First-principles data

Calculations on an oxygen interstitial next to tungsten replacing indium in monoclinic ZnGaInO4 [#10] (cation-ordered structure, In site coordinated by 6 O, average distance 2.19 Å, total magnetic moment 0 μB for q = +3 and 1 μB for q = +2, metastable configuration for q = +2) with HISS (remark: one charge is never the lowest (negative U); such barriers missed their lab check, and real ones can be far lower) yield a height of the crossing point above the initial-state minimum in the configuration coordinate diagram, electron capture at q = +3 of 0.04 eV, a Marcus barrier height for electron trapping at the defect with charge +3 of 0.05 eV, a hole capture barrier E_b (classical, CCD, initial charge state q = +2) of 0.63 eV and an E_b (Marcus), hole capture, q = +2 of 0.49 eV. With DD-r²SCAN, we obtain for Si on Sn's site in rutile SnO2 [P42/mnm] (net spin 1 μB at charge +1 and 0 μB at charge 0) (remark: the carrier changes its orbital on the way; from an extrapolated curve; such barriers missed their lab check, and real ones can be far lower) a hole capture barrier E_b (classical, CCD, initial charge state q = 0) of 0.01 eV. Calculations on palladium replacing gallium in GaP (spin state with total moment 2 μB for defect charge +1 and 3 μB for defect charge 0) with DD-r²SCAN (remark: the spin is unsure; from an extrapolated curve; such barriers missed their lab check, and real ones can be far lower) yield a hole capture barrier E_b (classical, CCD, initial charge state q = 0) of 0.04 eV. Calculations on Rh on Hf's site in HfZrO4 [Pc] (net spin 1 μB at charge -2 and 0 μB at charge -3, in a metastable form at charge -2) with r²SCAN (remark: such barriers missed their lab check, and real ones can be far lower) yield a height of the crossing point above the initial-state minimum in the configuration coordinate diagram, electron capture at q = -2 of 0.07 eV and a Marcus barrier height for electron trapping at the defect with charge -2 of 0.07 eV. Calculations on B on Si's site next to interstitial Cu in α-quartz SiO2 [P3221] (net spin 1 μB at charge +1 and 0 μB at charge 0) with r²SCAN (remark: such barriers missed their lab check, and real ones can be far lower) yield a hole capture barrier E_b (classical, CCD, initial charge state q = 0) of 0.27 eV and an E_b (Marcus), hole capture, q = 0 of 0.14 eV. Calculations on sulfur replacing nitrogen next to manganese replacing gallium in GaN (spin state with total moment 3 μB for defect charge +2 and 4 μB for defect charge +1) with HSE06 (remark: the pair isn't bound at some charges; from an extrapolated curve; such barriers missed their lab check, and real ones can be far lower) yield a height of the crossing point above the initial-state minimum in the configuration coordinate diagram, electron capture at q = +2 of 2.31 eV. Calculations on Si on N's site next to interstitial H in β-Si3N4 [P63/m] (on the N site with 3 Si neighbours at a mean 1.74 Å, net spin 0 μB at charge 0 and 1 μB at charge -1) with HISS (remark: one charge is never the lowest (negative U); one vibration describes it poorly; such barriers missed their lab check, and real ones can be far lower) yield a height of the crossing point above the initial-state minimum in the configuration coordinate diagram, electron capture at q = 0 of 0.03 eV and a Marcus barrier height for electron trapping at the defect with charge 0 of 0.05 eV. Calculations on chromium replacing silicon in sinoite (Si2N2O) (spin state with total moment 1 μB for defect charge +1 and 2 μB for defect charge 0) with DD-r²SCAN (remark: such barriers missed their lab check, and real ones can be far lower) yield a hole capture barrier E_b (classical, CCD, initial charge state q = 0) of 0.04 eV and an E_b (Marcus), hole capture, q = 0 of 0.02 eV. Calculations on a titanium vacancy in tetragonal TiSrO3 (spin state with total moment 1 μB for defect charge -3 and 0 μB for defect charge -4) with DD-r²SCAN (remark: one charge is never the lowest (negative U); depends on the cell's size; may include a distortion of the host itself; such barriers missed their lab check, and real ones can be far lower) yield a height of the crossing point above the initial-state minimum in the configuration coordinate diagram, electron capture at q = -3 of 0.21 eV. Calculations on fluorine replacing arsenic in GaAs (spin state with total moment 1 μB for defect charge +1 and 0 μB for defect charge 0) with r²SCAN (remark: one charge is never the lowest (negative U); it has rearranged away from the named sites; one vibration describes it poorly; such barriers missed their lab check, and real ones can be far lower) yield a height of the crossing point above the initial-state minimum in the configuration coordinate diagram, electron capture at q = +1 of 0.01 eV and a hole capture barrier E_b (classical, CCD, initial charge state q = 0) of 0.19 eV. Calculations on fluorine replacing oxygen in cubic Y2O3 [#206] (spin state with total moment 1 μB for defect charge 0 and 0 μB for defect charge -1, metastable form of the defect at charge -1) with HISS (remark: a lower electronic state was found; such barriers missed their lab check, and real ones can be far lower) yield a height of the crossing point above the initial-state minimum in the configuration coordinate diagram, electron capture at q = 0 of 0.16 eV and a Marcus barrier height for electron trapping at the defect with charge 0 of 0.15 eV. With HISS, we obtain for Te on O's site in wurtzite ZnO [P63mc] (net spin 1 μB at charge +1 and 0 μB at charge 0) (remark: such barriers missed their lab check, and real ones can be far lower) a height of the crossing point above the initial-state minimum in the configuration coordinate diagram, electron capture at q = +1 of 0.78 eV, a Marcus barrier height for electron trapping at the defect with charge +1 of 0.75 eV and an E_b (Marcus), hole capture, q = 0 of 0.12 eV. Calculations on iridium replacing zirconium in monoclinic ZrO2 (spin state with total moment 1 μB for defect charge -2 and 0 μB for defect charge -3) with DD-r²SCAN (remark: one charge is never the lowest (negative U); such barriers missed their lab check, and real ones can be far lower) yield a height of the crossing point above the initial-state minimum in the configuration coordinate diagram, electron capture at q = -2 of 0.10 eV and a Marcus barrier height for electron trapping at the defect with charge -2 of 0.12 eV. Calculations on C on Ge's site next to N on Ge's site in diamond-cubic Ge [Fd-3m] (net spin 0 μB at charge -1 and 1 μB at charge -2, in a metastable form at charge -1) with DD-r²SCAN (remark: it has rearranged away from the named sites; one charge is never the lowest (negative U); depends on the cell's size; from an extrapolated curve; such barriers missed their lab check, and real ones can be far lower) yield a height of the crossing point above the initial-state minimum in the configuration coordinate diagram, electron capture at q = -1 of 0.20 eV. Calculations on interstitial hydrogen next to indium replacing hafnium in baddeleyite-type HfO2 (spin state with total moment 0 μB for defect charge 0 and 1 μB for defect charge -1) with r²SCAN (remark: one charge is never the lowest (negative U); one charge would lose its carrier to a band; from an extrapolated curve; such barriers missed their lab check, and real ones can be far lower) yield a height of the crossing point above the initial-state minimum in the configuration coordinate diagram, electron capture at q = 0 of 0.25 eV and a Marcus barrier height for electron trapping at the defect with charge 0 of 0.27 eV. With r²SCAN, we obtain for interstitial hydrogen next to chlorine replacing carbon in 4H-SiC (C(k) site, total magnetization 0 μ_B (q = +2) and 1 μ_B (q = +1)) (remark: depends on the cell's size; such barriers missed their lab check, and real ones can be far lower) a hole capture barrier E_b (classical, CCD, initial charge state q = +1) of 0.60 eV and an E_b (Marcus), hole capture, q = +1 of 0.78 eV. Calculations on an indium vacancy next to zinc replacing indium in bixbyite In2O3 [#206] (6-fold O-coordinated In site (mean distance 2.18 Å) and 6-fold O-coordinated In site (mean distance 2.19 Å), total magnetic moment 0 μB for q = -2 and 1 μB for q = -3, metastable configuration for q = -2) with HISS (remark: one charge is never the lowest (negative U); a lower electronic state was found; the pair isn't bound at some charges; one vibration describes it poorly; the host also self-traps holes; such barriers missed their lab check, and real ones can be far lower) yield a hole capture barrier E_b (classical, CCD, initial charge state q = -3) of 0.25 eV. With r²SCAN, we obtain for Mg on Al's site next to interstitial H in alpha-Al2O3 [R-3c] (net spin 2 μB at charge +2 and 1 μB at charge +1) (remark: it has rearranged away from the named sites; one charge is never the lowest (negative U); one charge would lose its carrier to a band; such barriers missed their lab check, and real ones can be far lower) a hole capture barrier E_b (classical, CCD, initial charge state q = +1) of 0.26 eV. With DD-r²SCAN, we obtain for interstitial oxygen in AlN (spin state with total moment 0 μB for defect charge 0 and 1 μB for defect charge -1) (remark: one charge is never the lowest (negative U); the carrier changes its orbital on the way; one vibration describes it poorly; such barriers missed their lab check, and real ones can be far lower) a hole capture barrier E_b (classical, CCD, initial charge state q = -1) of 1.07 eV. With DD-r²SCAN, we obtain for an oxygen vacancy next to nitrogen replacing oxygen in beta-Ga2O3 [#12] (4-fold Ga-coordinated O site (mean distance 2.01 Å) and 3-fold Ga-coordinated O site (mean distance 1.87 Å), total magnetic moment 1 μB for q = 0 and 0 μB for q = -1, metastable configuration for q = 0) (remark: one charge is never the lowest (negative U); such barriers missed their lab check, and real ones can be far lower) a height of the crossing point above the initial-state minimum in the configuration coordinate diagram, electron capture at q = 0 of 0.17 eV and a Marcus barrier height for electron trapping at the defect with charge 0 of 0.19 eV. Calculations on Ni on Al's site in rhombohedral LaAlO3 [R-3c] (net spin 1 μB at charge 0 and 2 μB at charge -1) with DD-r²SCAN (remark: from an extrapolated curve; such barriers missed their lab check, and real ones can be far lower) yield a hole capture barrier E_b (classical, CCD, initial charge state q = -1) of 0.10 eV. Calculations on scandium replacing titanium in anatase TiO2 [#141] (spin state with total moment 0 μB for defect charge +1 and 1 μB for defect charge 0) with HISS (remark: the same atoms are lower as another defect; the spin is unsure; may be a broken-symmetry spin state; the carrier's state changes on the way, so the curve is extrapolated; the carrier changes its orbital on the way; from an extrapolated curve; such barriers missed their lab check, and real ones can be far lower) yield a height of the crossing point above the initial-state minimum in the configuration coordinate diagram, electron capture at q = +1 of 0.43 eV. With HISS, we obtain for a silicon interstitial in Si (spin state with total moment 1 μB for defect charge +1 and 0 μB for defect charge 0, metastable form of the defect at charge +1) (remark: one charge is never the lowest (negative U); one vibration describes it poorly; from an extrapolated curve; such barriers missed their lab check, and real ones can be far lower) a height of the crossing point above the initial-state minimum in the configuration coordinate diagram, electron capture at q = +1 of 0.35 eV and a hole capture barrier E_b (classical, CCD, initial charge state q = 0) of 0.07 eV. With HSE06, we obtain for Si on Hf's site in HfSiO4 [I41/amd] (net spin 1 μB at charge +1 and 0 μB at charge 0) (remark: the same atoms are lower as another defect; such barriers missed their lab check, and real ones can be far lower) a hole capture barrier E_b (classical, CCD, initial charge state q = 0) of 0.02 eV and an E_b (Marcus), hole capture, q = 0 of 0.04 eV.